ωB97M-V//ωB97X-D3(BJ) predicts that gaseous OsBr (name: osmium monobromide) (remark: not checked against measurements) has a first VDE of the corresponding monoanion of 2.37 eV. ωB97M-V//ωB97X-D3(BJ) predicts that gaseous Fe(iPr-amd) (name: (N,N'-diisopropylacetamidinato)iron) (remark: not checked against measurements) has a first VDE of the corresponding monoanion of 0.67 eV. ωB97M-V//ωB97X-D3(BJ) predicts that gaseous RhMeCl2 (name: dichloro(methyl)rhodium) (remark: not checked against measurements) has a first VDE of the corresponding monoanion of 3.54 eV. PBE0-D3(BJ)//ωB97X-D3(BJ) predicts that gaseous SiF2Cl2 (name: dichlorodifluorosilane) (remark: not checked against measurements) has a first VDE of the corresponding monoanion of 2.88 eV. r2SCAN-D4//ωB97X-D3(BJ) predicts that gaseous benzotriazole (remark: not checked against measurements; more diffuse functions might bind the anion more; the ion is at best metastable) has a first VDE of the corresponding monoanion of 0.13 eV. r2SCAN-D4//ωB97X-D3(BJ) predicts that gaseous CH2I2 (name: diiodomethane) (remark: not checked against measurements; not a one-electron transition, so may not be a spectrum's first strong band) has a VDE of the anionic complex of weakly interacting fragments of 3.15 eV. B2GP-PLYP-D3(BJ)//ωB97X-D3(BJ) gives gaseous CrOCl3 (name: trichlorooxochromium) (remark: not checked against measurements; the double hybrid and the other functionals disagree; spin-contaminated; an electronic state is unsure) a first VDE of the corresponding monoanion of 5.76 eV. B2GP-PLYP-D3(BJ)//ωB97X-D3(BJ) gives gaseous BCl(AsH3) (name: (arsine)chloroboron) (remark: not checked against measurements) a vertical photodetachment energy of the anion in its rearranged form of 0.86 eV. CCSD(T)//ωB97X-D3(BJ) gives gaseous TaOCl (name: chlorooxotantalum) (remark: not checked against measurements) a first VDE of the corresponding monoanion of 2.03 eV. ωB97M-V//ωB97X-D3(BJ) gives gaseous InMe2I (name: iododimethylindium) (remark: not checked against measurements; probably a little low, as the bonds to iodine come out too short) a first VDE of the corresponding monoanion of 1.83 eV. PBE0-D3(BJ)//ωB97X-D3(BJ) gives gaseous Ti(OtBu) (name: (tert-butoxo)titanium) (remark: not checked against measurements) a first VDE of the corresponding monoanion of 0.69 eV. r2SCAN-D4//ωB97X-D3(BJ) predicts that gaseous LaCl (name: lanthanum monochloride) (remark: not checked against measurements) has a first VDE of the corresponding monoanion of 0.94 eV. ωB97M-V//ωB97X-D3(BJ) gives gaseous Mo(SiMe3)F5 (name: pentafluoro(trimethylsilyl)molybdenum) (remark: not checked against measurements; spin-contaminated; lacks the spin-orbit correction) a VDE of the anionic complex of weakly interacting fragments of 3.57 eV. PBE0-D3(BJ)//ωB97X-D3(BJ) predicts that gaseous AlH(NEtMe2) (name: (ethyldimethylamine)hydridoaluminium) (remark: not checked against measurements; more diffuse functions might bind the anion more; the ion is at best metastable) has a VDE of the anionic complex of weakly interacting fragments of 0.42 eV. r2SCAN-D4//ωB97X-D3(BJ) predicts that gaseous Hf(SiMe3)(OMe)3 (name: trimethoxo(trimethylsilyl)hafnium) (remark: not checked against measurements; the ion is at best metastable) has a first VDE of the corresponding monoanion of 0.76 eV. ωB97M-V//ωB97X-D3(BJ) gives gaseous Ti(MeCp)I3 (name: triiodo(methylcyclopentadienyl)titanium) (remark: not checked against measurements; far from the other functionals; probably a little low, as the bonds to iodine come out too short) a first VDE of the corresponding monoanion of 2.98 eV. PBE0-D3(BJ)//ωB97X-D3(BJ) gives gaseous IrCp(CO)(SMe2) (name: carbonyl(cyclopentadienyl)(dimethyl sulfide)iridium) (remark: not checked against measurements; the ion is at best metastable) a VDE of the anionic complex of weakly interacting fragments of 1.99 eV. PBE0-D3(BJ)//ωB97X-D3(BJ) gives gaseous SiF3Cl (name: chlorotrifluorosilane) (remark: not checked against measurements) a first VDE of the corresponding monoanion of 2.75 eV. PBE0-D3(BJ)//ωB97X-D3(BJ) gives gaseous Cu(acac)(NH3) (name: (acetylacetonato)(ammine)copper) (remark: not checked against measurements; the ion is at best metastable) a VDE of the anionic complex of weakly interacting fragments of 1.07 eV. r2SCAN-D4//ωB97X-D3(BJ) gives gaseous HNCO (name: isocyanic acid) (remark: not checked against measurements; the ion is at best metastable) a first VDE of the corresponding monoanion of 0.88 eV. B2GP-PLYP-D3(BJ)//ωB97X-D3(BJ) gives gaseous HfCl(OEt) (name: chloro(ethoxo)hafnium) (remark: not checked against measurements) a first VDE of the corresponding monoanion of 0.83 eV. r2SCAN-D4//ωB97X-D3(BJ) gives gaseous GeMe3I (name: iodotrimethylgermane) (remark: not checked against measurements; probably a little low, as the bonds to iodine come out too short) a VDE of the anionic complex of weakly interacting fragments of 2.89 eV. B2GP-PLYP-D3(BJ)//ωB97X-D3(BJ) gives gaseous IrCl2Br2 (name: dibromodichloroiridium) (remark: not checked against measurements) a first VDE of the corresponding monoanion of 4.48 eV. CCSD(T)//ωB97X-D3(BJ) predicts that gaseous CFCl2Br (name: bromodichlorofluoromethane) (remark: not checked against measurements; spin-contaminated) has a first VDE of the corresponding monoanion of 2.80 eV.